DFT results

EuAgTeF (space group P4/nmm, No. 129) was studied in r2SCAN meta-GGA, where its effective mass of electrons equals 0.23 mₑ.
PbBi2S4 (space group R-3m, No. 166) was studied in r²SCAN+rVV10, where its effective mass of electrons equals 0.24 mₑ.
NaLiPb2S3 (space group Cm, No. 8) was studied in HSE06 hybrid DFT, where its effective mass of electrons equals 0.41 mₑ.
Within r2SCAN meta-GGA, Na2AgTlF6 (space group R3) (at 2.5 GPa) is found to have an effective mass of electrons of 0.61 mₑ.
Within rev-vdW-DF2, Ga8Te5Se3 (space group Pm, No. 6) (ordered, space group Pm, 36% unlike pairs) (remark: doubtful: the gap is so narrow that the bands may be inverted) is found to have an effective mass of electrons of 0.13 mₑ.
Na2ZnSiSe4 (space group I-4) (at 4 GPa) was studied in AM05, where its effective mass of electrons equals 0.21 mₑ.
Within r2SCAN meta-GGA, SrCaNI (space group R3m) is found to have an effective mass of electrons of 0.53 mₑ.
Within DFT-LDA, Mg2SeS (space group P-4m2, No. 115) (-1% [100] uniaxial strain) is found to have an effective mass of electrons of 0.23 mₑ.